HSE03 run on CaLa2Te3 (P-3m1) finished: lowest optical-branch frequency at the BZ center (negative for an imaginary mode) = 71.18 cm^-1
SevenNet-l3i5 (machine-learned potential) run on Co2AgAl (P3m1, No. 156), +2% uniaxial strain along [1-100] finished: lowest optical-branch frequency at the BZ center (negative for an imaginary mode) = 58.24 cm^-1
GGA-PBEsol run on Mg3PdGa2Al3 (P-62m, No. 189) finished: lowest optical-branch frequency at the BZ center (negative for an imaginary mode) = 111.7 cm^-1, phonon contribution to the basal-plane electrical resistivity at 300 K = 11.85 uOhm cm, ρph(300 K) along c = 9.279 uOhm cm, e-ph coupling constant = 0.432, conduction-electron mean free path at 300 K = 10.19 nm
r²SCAN run on Ba2In2O5 (I-42m, No. 121) finished: lowest optical-branch frequency at the BZ center (negative for an imaginary mode) = 96.05 cm^-1, orientationally averaged electronic relative permittivity εr,∞ = 4.140, directionally averaged long-wavelength refractive index = 2.035, extraordinary minus ordinary refractive index = -0.032
GGA-PBEsol run on Ba2IrO4 (I4/mmm, No. 139), -1% uniaxial strain along [110] finished: lowest optical-branch frequency at the BZ center (negative for an imaginary mode) = 92.94 cm^-1
PET-OMat-S (machine-learned potential) run on Sc2AgGa3 (Pmm2, No. 25), at 12 GPa finished: lowest optical-branch frequency at the BZ center (negative for an imaginary mode) = 79.39 cm^-1
GGA-PBEsol run on Pd3In (Pm-3m), +1.5% biaxial strain in the (111) plane finished: lowest optical-branch frequency at the BZ center (negative for an imaginary mode) = 117.6 cm^-1
r²SCAN run on V2Pb (I4/mmm, No. 139) finished: lowest optical-branch frequency at the BZ center (negative for an imaginary mode) = 145.9 cm^-1
GGA-PBEsol run on In2SiBi2 (C2/m, No. 12) finished: lowest optical-branch frequency at the BZ center (negative for an imaginary mode) = 21.09 cm^-1
PET-OMat-S (machine-learned potential) run on Ti3Os (Immm, No. 71) finished: lowest optical-branch frequency at the BZ center (negative for an imaginary mode) = 144.3 cm^-1
MACE-MPA-0 (machine-learned potential) run on CuFe (Cmmm, No. 65) finished: lowest optical-branch frequency at the BZ center (negative for an imaginary mode) = 138.7 cm^-1
r²SCAN run on FeSi2 (P42/mnm, No. 136), on the lattice of FeGe2 finished: lowest optical-branch frequency at the BZ center (negative for an imaginary mode) = 153.9 cm^-1
HISS run on BaCa2Zn2 (Cmmm) finished: lowest optical-branch frequency at the BZ center (negative for an imaginary mode) = 54.36 cm^-1
rVV10 run on Re2MoS5Se (Cm, No. 8) finished: lowest optical-branch frequency at the BZ center (negative for an imaginary mode) = 89.76 cm^-1
GGA-PBEsol run on MgCd3SeTe3 (Pmm2, No. 25), +2% uniaxial strain along [010], other dimensions held finished: lowest optical-branch frequency at the BZ center (negative for an imaginary mode) = 33.29 cm^-1
r²SCAN run on V3W5 (Im-3m, No. 229), +1.5% biaxial strain in the (110) plane, other dimensions held finished: lowest optical-branch frequency at the BZ center (negative for an imaginary mode) = 144.1 cm^-1